Calculated properties

amorphous Hf2Si2O5N2, reaction Hf-O + H2 → Hf-H + H-O of one molecule with one Hf-O bond, at one 1.96 Å bond picked for a low transition state, with the attacked Hf bonded to 4 O and 2 N, and the leaving O to 1 Si and 1 Hf at an angle of 131° to the bond by r²SCAN+rVV10 (remark: a learned potential made the glass) => zero-point correction to the energy of the molecule beside the bond before it reacts (relative to the free gas and the empty glass) 0.17 eV
porous carbon-doped oxide (SiCOH) with a methyl-to-silicon ratio of 2:3 (Si27C18O45H54 supercell), reaction Si-O + H2S → Si-SH + H-O of one molecule with one Si-O bond, at one 1.62 Å bond picked as typical, with the attacked Si bonded to 3 O and 1 C, and the leaving O to 2 Si at an angle of 141° to the bond by r²SCAN+rVV10 (remark: the glass is a bond-switching model) => zero-point correction to the energy of the molecule beside the bond before it reacts (relative to the free gas and the empty glass) 0.03 eV, zero-point correction to the reaction energy (from the free gas and the empty glass) 0.12 eV
BPSG with an atomic ratio B:P:Si = 3:2:14 (modeled as Si28B6P4O75), reaction P=O + HCl → P(Cl)-OH of one molecule with one P=O bond, at one 1.45 Å bond picked as typical, with the attacked P bonded to O at 1.45, O at 1.56, O at 1.56 and O at 1.58 Å, and the double bond's O to 1 P by r²SCAN+rVV10 (remark: the glass is a bond-switching model; includes a lasting rearrangement of the glass) => zero-point correction to the energy of the molecule beside the bond before it reacts (relative to the free gas and the empty glass) 0.05 eV, zero-point correction to the reaction energy (from the free gas and the empty glass) 0.15 eV
bridged organosilica glass (SiCOH) with 25% CH2 and 75% O bridges (simulated as Si32C16O48H32), reaction Si-O + CH3OH → Si-OCH3 + H-O of one molecule with one Si-O bond, at one 1.62 Å bond picked as typical, with the attacked Si bonded to 4 O, and the leaving O to 2 Si at an angle of 128° to the bond by r²SCAN+rVV10 (remark: the glass is a bond-switching model) => zero-point correction to the energy of the molecule beside the bond before it reacts (relative to the free gas and the empty glass) 0.05 eV, zero-point correction to the reaction energy (from the free gas and the empty glass) 0.08 eV
amorphous Si40O70 (SiOₓ, x = 1.75), reaction Si-Si + H2 → Si-H + H-Si of one molecule with one Si-Si bond, at one 2.33 Å bond picked for a low transition state and as typical, with the attacked Si bonded to 3 O and 1 Si, and the leaving Si to 2 O and 2 Si at angles of 103°, 113° and 114° to the bond by r²SCAN+rVV10 (remark: the glass is a bond-switching model) => zero-point correction to the energy of the molecule beside the bond before it reacts (relative to the free gas and the empty glass) 0.04 eV, zero-point correction to the reaction energy (from the free gas and the empty glass) 0.23 eV
GeS2 in the amorphous state, reaction S-S + CH3OH → S-OCH3 + H-S of one molecule with one S-S bond, at one 2.06 Å bond picked for a low transition state, with the attacked S bonded to 1 S and 1 Ge, and the leaving S to 1 S and 1 Ge at an angle of 93° to the bond by r²SCAN+rVV10 (remark: a learned potential made the glass) => zero-point correction to the energy of the molecule beside the bond before it reacts (relative to the free gas and the empty glass) 0.05 eV, zero-point correction to the reaction energy (from the free gas and the empty glass) -0.03 eV
hydrogenated amorphous Si network (H12Si108) in which 10% of the atoms are H, reaction Si-Si + CH3OH → Si-OCH3 + H-Si of one molecule with one Si-Si bond, at one 2.36 Å bond picked as typical, with the attacked Si bonded to 4 Si, and the leaving Si to 4 Si at angles of 88°, 102° and 111° to the bond by r²SCAN+rVV10 (remark: a learned potential made the glass; some cells of the glass have a lower form) => zero-point correction to the energy of the molecule beside the bond before it reacts (relative to the free gas and the empty glass) 0.05 eV, zero-point correction to the reaction energy (from the free gas and the empty glass) 0.01 eV
Y2O3 in the amorphous state, reaction Y-O + H2 → Y-H + H-O of one molecule with one Y-O bond, at one 2.32 Å bond picked for a low transition state, with the attacked Y bonded to 6 O, and the leaving O to 3 Y at angles of 96° and 131° to the bond by r²SCAN+rVV10 (remark: a learned potential made the glass; other bonds change too) => zero-point correction to the energy of the molecule beside the bond before it reacts (relative to the free gas and the empty glass) 0.16 eV, zero-point correction to the transition-state energy (relative to the free gas and the empty glass) 0.11 eV, zero-point correction to the reaction energy (from the free gas and the empty glass) 0.18 eV